crystal & symmetry & system & functional & remark & result \\
\hline
vacuum-separated ZrO$_{2}$ (110) slab containing 4 cation planes and constructed from the tetragonal structure (space group P42/nmc) & - & orientation given in the axes of a 3.6 × 3.6 × 5.2 Å cell, both faces clean, constrained to its original symmetry & LDA on r2SCAN+rVV10 geometries & not checked against measurements & energy of the crystal that it was cut from relative to the bulk monoclinic (P21/c) phase 54.7 meV per cation \\
gas-phase reaction Ru(tBu-amd)2(CO)2 → Ru(tBu-amd)(CO)2 + tBu-amd & - & tBu-amd: N,N'-di-tert-butylacetamidinato & PBE0-D3(BJ) & not checked against measurements & bond dissociation enthalpy at 298 K 297.9 kJ/mol; reaction entropy at 298 K and 1 bar 267 J/(mol K) \\
GaAs:Ge (F-43m, N_Ge = 8.1×10²⁰ cm⁻³, 3.7% of As sites) & - & periodic neutral impurities, r2SCAN lattice of the undoped host, spin-orbit coupling neglected & LAK on r2SCAN geometries & not checked against measurements & band velocity relative to the undoped band's (corrected for the array's band folding, at the Fermi surface) 1; spectral weight kept by the unfolded band (at the Fermi surface) 85 %; share of the band on Ge (at the Fermi surface) 10 %; share of the band on the replaced atom before doping (at the Fermi surface) 2.6 % \\
the gas-phase ion-pair formation e⁻ + Si(nPr)Cl2 → SiCl2⁻ + nPr⁺ (rearranged) + e⁻ & - & - & r2SCAN-D4//ωB97X-D3(BJ) & not checked against measurements & thermochemical threshold energy at 0 K 7.89 eV \\
HEtCp molecule adsorbed on the (10$\bar{1}$5) surface of ruthenium & - & EtCpH: 1-ethylcyclopentadiene & rev-vdW-DF2 & - & zero-point energy change on adsorption -0.02 eV; net Bader charge on the adsorbate -0.26 e; work function change on adsorption (one adsorbate per 1.35 nm²) -0.66 eV; highest harmonic wavenumber of the adsorbate 3096 cm-1 \\
an O vacancy near the interface of Si4O5N2 on Si(001) & - & 2.7 Å into the amorphous Si4O5N2 from interface 2, at a site bonded to 2 Si & TASK & one site in one model; shallow levels aren't counted & stable charge across the gap of Si 0.00 e \\
amorphous multicomponent oxide with In, Ga and Zn cations in a mole ratio of 1:1:2 & - & O atom (bonded to 1 In and 3 Zn; 3.62 Å from the defect) at an O vacancy (charge 0; the missing O was bonded to 1 In, 1 Ga and 2 Zn; nearest metals Zn at 1.6 Å, In at 1.9 Å, Zn at 2.3 Å, Ga at 2.5 Å and Zn at 3.2 Å) & r2SCAN meta-GGA & such values missed their lab check; a learned potential made the glass; it may ionize in a larger cell; includes a lasting rearrangement of the glass & quadrupole coupling C_Q of ¹⁷O -1.44 MHz; field-gradient asymmetry η 0.80 \\
HfO2 & P21/c & baddeleyite structure, axes a < b < c, β = 100°, in compression along [001], other stresses relaxed & r2SCAN meta-GGA & - & true compressive stress (at 0.8% compressive strain) 1.62 GPa; true compressive stress (at 2% compressive strain) 3.88 GPa; true compressive stress (at 4% compressive strain) 7.62 GPa; true compressive stress (at 6% compressive strain) 11.4 GPa; true compressive stress (at 8% compressive strain) 14.8 GPa; true compressive stress (at 10% compressive strain) 18.0 GPa \\
hydroxylated tetragonal SrTiO3(001), SrO-ended, with 3.3 OH that bridge two Sr and 3.3 lattice OH per nm² & - & surface O atom (bonded to 2 Ti and 4 Sr; 3.3 Å below the surface's top heavy atom; one of 12 alike) & PBEsol ΔSCF on r2SCAN+rVV10 geometries & its lab check passed, but had no case like this; the real surface's full reconstruction is left out; the surface is metastable, as it has a lower form & core-level O 1s binding energy (from the vacuum level, calibrated to one measured line) 532.95 eV; core-level O 1s binding-energy shift (relative to the substrate's own line) 0.24 eV \\
polar orthorhombic (Pca21) HfO2 with Mg on 6.25% of the cation sites and compensating vacancies on 3.12% of the O sites & - & stress-free, one quasi-random Hf30Mg2O62 cell & r2SCAN+rVV10 & not checked against measurements & lattice constant a 5.204 Å; lattice constant b 5.024 Å; lattice constant c 5.059 Å \\
4H-SiC(0001), with one H on each top Si atom, after replacing 9.2 H per nm² by F & - & removal of one surface atom as CF4(g), in-plane supercell area: 0.98 nm2 & RPBE//r2SCAN+rVV10 & not checked against measurements; a rebuilt layer, which a real surface needn't reach; an upper bound; on the hexagonally stacked one of this polytype's two terraces & removal energy (at the easiest site found, with any ligands taken from the surface) 13.06 eV \\
Mo(CH$_{3}$C(CH$_{2}$)(CH$_{3}$)N)(ads) on Mo(321) & - & - & rev-vdW-DF2 & this method missed its lab check & formation energy (against Mo(s), CH4(g), NH3(g) and H2(g)) 1.55 eV \\
tetragonal (P42/nmc) HfO2 with Ni on 9.38% of the cation sites and compensating vacancies on 4.69% of the O sites & - & stress-free, one quasi-random Hf29Ni3O61 cell & HSE06 hybrid DFT & not checked against measurements; the tetragonal cell is distorted, and is tetragonal only on average & mean optical permittivity 4.38 \\
hexagonal NbSi$_{2}$ & P6$_{2}$22, #180 & antisite mixing between the sublattices, long-range order parameter S = 0.90, with 1 fully ordered and 0 fully disordered & DFT (PBEsol) & - & root-mean-square displacement of the atoms from their lattice sites 0.12 Å; largest principal strain against the perfect crystal at equal volume (in any cell, uncertain by up to 2 points) 0.8 % \\
Al$_{2}$O$_{3}$ in the amorphous state & - & reaction Al-O + H2O → Al-OH + H-O of one molecule with one Al-O bond, at a typical 1.79 Å bond making Al–O–Al angles of 125° and 134°, target Al bonded to 4 O, leaving O to 3 Al & PBE0-D3(BJ) on r2SCAN+rVV10 geometries & a learned potential made the glass; the attacked bond doesn't fully break & calculated gap of the cell at Γ (at the transition state) 6.14 eV; calculated gap of the cell at Γ (in the product) 6.19 eV \\
polar o-Hf$_{0.5}$Zr$_{0.5}$O$_{2}$ with 3.12% of the cations replaced by Sr and 1.56% of the O sites left vacant as compensation & - & (111) film, ε$_{xx}$ = ε$_{yy}$ = +2%, single SQS cell (Zr$_{16}$Hf$_{15}$SrO$_{63}$) & r2SCAN+rVV10 & - & mean Bader charge of Sr 1.59 e; mean Bader charge of Hf 2.73 e; mean Bader charge of Zr 2.69 e; mean Bader charge of O -1.36 e \\